{"compound": "tetragonal In₇NP₆", "space_group": "I4̄m2", "method": "DFT-HSE06", "cell volume per atom [A^3/atom]": 23.9}
{"compound": "rhombohedral Al₂InBAs₄", "space_group": "R3m", "method": "DFT-PBEsol", "formation energy from the elements [eV per atom]": -0.06}
{"compound": "rhombohedral Zn₄Ni₂Mn", "space_group": "R3̄m", "method": "DFT-HSE06", "remark": "doubtful", "cell volume per atom [A^3/atom]": 13.4}
{"compound": "orthorhombic gallium(III) selenide", "space_group": "Imm2", "system": "in the unit cell of Ga₂S₃", "method": "PBE0", "calculated direct band gap [eV]": 2.600, "experimental value": "unstrained Ga2Se3 (α, sphalerite, F-43m): smallest direct gap = 2.1 eV"}
{"compound": "MgZn4Te4S", "space_group": "I-4", "method": "DFT-PBEsol", "Debye characteristic temperature from elastic data [K]": 229.9}
{"compound": "monoclinic ordered InP₀.₅Sb₀.₅", "space_group": "Cm", "method": "PET-OMAD-S (machine-learned potential)", "bulk modulus B0 [GPa]": 51}
{"compound": "rhombohedral CdIr₂Ba", "space_group": "R3̄m", "method": "DFT (LDA)", "DOS within ~0.2 eV of EF [states/eV per atom]": 0.655}
{"compound": "trigonal Sn₂WS₂Se₄", "space_group": "P3m1", "method": "rVV10", "cell volume per atom [A^3/atom]": 24.2}